First-principles data

We ran r2SCANh on HfZr3O8 (space group Pm) (remark: doubtful: it includes the strain energy of another functional's geometry) and found that its energy of mixing from HfO2 and ZrO2 in the Pnma structure is 0.834 meV/atom.